Computed values

(201)-oriented Mo$_2$V$_2$C$_3$ surface in C2/m, No. 12 by r²SCAN => work function φ 4.01 eV
(130)-oriented Cu$_2$Sr$_3$Ge$_3$ surface in Cmcm, No. 63 by r²SCAN => work function φ 3.17 eV
ScZr2Ni2 in C2/m, (10-1) surface, no spin by r²SCAN => work function φ 3.16 eV
(110)-oriented In$_4$NiSr surface in Cmcm, No. 63, non-spin-polarized by r²SCAN => work function φ 3.47 eV
(0001)-oriented IrRh$_3$ surface in P6$_3$/mmc, No. 194 by r²SCAN => work function φ 5.33 eV
WNiB in Pnma, (210) surface, no spin by GGA-PBEsol => work function φ 5.06 eV
(210)-oriented AgCa$_3$O surface in Pm$\bar{3}$m, No. 221 by r²SCAN => work function φ 2.82 eV
BaSc2Hf2N5 in R-3m, (0001) surface by r²SCAN => work function φ 2.81 eV
(0001)-oriented Ta$_5$C$_3$N$_3$ surface in P$\bar{3}$1m, No. 162 by r²SCAN => work function φ 3.88 eV
(010)-oriented Ag$_3$Y$_3$Ba$_2$NaTe$_9$ surface in Cmcm, No. 63 by r²SCAN => work function φ 3.50 eV
(110)-oriented NbRaO$_3$ surface in Pm$\bar{3}$m, No. 221 by r²SCAN => work function φ 2.88 eV
FeAl in P4/mmm, (110) surface by r²SCAN => work function φ 4.52 eV
(001)-oriented CuHf surface in Cmcm, No. 63 by r²SCAN => work function φ 4.03 eV
(110)-oriented Zr$_4$BN surface in P$\bar{4}$m2, No. 115 by r²SCAN => work function φ 3.64 eV
(0001)-oriented Ti$_9$S$_{28}$ surface in P321, No. 150 by r2SCAN+rVV10 => work function φ 5.38 eV
(213)-oriented Al$_2$TaSc surface in I4/mmm, No. 139 by r²SCAN => work function φ 3.76 eV